DFT results

Crystal, Space group, System, experiment, Method, "Average κL at 300 K (MLIP, BTE) [W/(m·K)]", "Largest principal value of the lattice thermal conductivity tensor at 300 K (machine learning interatomic potential, phonon BTE) [W/(m·K)]", LTC in the most thermally resistive direction at 300 K from the phonon Boltzmann equation with MLIP force constants [W/(m·K)], Highest-to-lowest directional ratio of lattice thermal conductivity κl at 300 K obtained by solving the BTE with a machine learning potential (MLP), Tr(κL)/3 of the isotope-pure crystal at 300 K from the phonon Boltzmann equation with an ML interatomic potential [W/(m·K)], Average phonon linewidth-to-frequency ratio at 300 K from the Boltzmann transport equation with a machine-learned interatomic potential [%]
tetragonal PtHf₂O₆, P4₂/mnm, temperature: 300, -, "Boltzmann equation in PET-MAD, on a structure that the potential relaxed and DFT didn't", 17.40, 18.17, 17.02, 1.07, 17.50, 1.18
tetragonal Mg₄BeS₅, I4̄, temperature: 300, -, "Boltzmann equation in PET-MAD, on a structure that the potential relaxed and DFT didn't", 24.11, 24.57, 23.19, 1.06, 25.03, 0.54
chalcopyrite CuBSe2, I-42d, temperature: 300, -, "Boltzmann equation in PET-MAD, on a structure that the potential relaxed and DFT didn't", 6.46, 6.98, 6.21, 1.12, 6.67, 1.46
TiAuGa, F-43m, temperature: 300, -, "Boltzmann equation in PET-MAD, on a structure that the potential relaxed and DFT didn't", 15.36, 15.36, 15.36, 1.00, 15.49, 1.00
monoclinic Ca₃N₂, C2/m, temperature: 300, -, "Boltzmann equation in PET-MAD, on a structure that the potential relaxed and DFT didn't", 3.06, 3.64, 2.44, 1.49, 3.07, 4.31
orthorhombic InAs, Pbca, "temperature: 300, grain: 50", "InAs (cubic, F-43m): thermal conductivity = 0.27 W/(cm K) (300 K)", "Boltzmann equation in PET-MAD, on a structure that the potential relaxed and DFT didn't", 7.16, 8.30, 6.55, 1.27, 7.17, 1.34
triclinic ZnMo₂F₈, P1̄, temperature: 300, -, "Boltzmann equation in PET-OMat, on a structure that the potential relaxed and DFT didn't", 2.08, 2.88, 1.15, 2.50, 2.09, 5.04
ZnSi2S, R3m, temperature: 300, -, "Boltzmann equation in PET-MAD, on a structure that the potential relaxed and DFT didn't", 23.10, 24.95, 19.41, 1.29, 24.41, 0.79